Simulation summary

Calculations on randomly placed Ga atoms on Si sites in NiSi (Pnma) (12.0 per 100 lattice sites, or 24% of the Si sites) with DFT (PBEsol) (remark: a cell changed shape, which a film might not allow) yield a density of 6.67 g/cm³ and a volume change from the perfect crystal with as many sites (uncertain by 0.5 points or more) of 1.8 %.

Calculations on amorphous Mo60Si15O25 (melt-quenched) with DFT (PBEsol) (remark: a learned potential made the glass) yield a density of 8.10 g/cm³.

With DFT (PBEsol), we obtain for amorphous Ti48Si12C40 (melt-quenched) (remark: some light atoms bonded to each other; a learned potential made the glass) a density of 4.44 g/cm³.

With DFT (PBEsol), we obtain for Mo72Si18O10 in the amorphous state (amorphized by a melt-quench cycle) (remark: a learned potential made the glass) a density of 8.83 g/cm³.

Calculations on amorphous Ti54Si36O10 (melt-quenched) with DFT (PBEsol) (remark: a learned potential made the glass) yield a density of 4.35 g/cm³.

Calculations on GaN (wurtzite), Zn content 12.5% and Ge content 12.5% of cation sites (fully relaxed Ga36Zn6Ge6N48 supercell, one special quasi-random structure) with r2SCAN+rVV10 yield a density of 6.112 g/cm³, an effective polar phonon frequency (perpendicular to c) of 537 cm-1 and an effective polar phonon frequency (along c) of 516 cm-1.

With DFT (PBEsol), we obtain for Ru36Si54O10 in the amorphous state (amorphized by a melt-quench cycle) (remark: its elements have begun to separate, so it may depend on the cell's size; a learned potential made the glass) a density of 6.32 g/cm³.

With DFT (PBEsol), we obtain for Ta36Si54C10 in the amorphous state (amorphized by a melt-quench cycle) (remark: some light atoms bonded to each other; a learned potential made the glass) a density of 9.17 g/cm³.